Computed values

Task: estimate the B3LYP-D4/C-PCM with no outer waters result for [Zn(H3SiO4)(OH)(H2O)4] in water (octahedral, singlet, ligand bound by 1 O, protonated at O ×3; ligand, in any protonation state: silicate).
Answer: bond distance R(Zn–O) to the ligand 2.029 Å, Zn–OH distance 2.010 Å, minimum Zn–O(H2O) bond distance 2.213 Å and maximum Zn–O(water) bond length 2.257 Å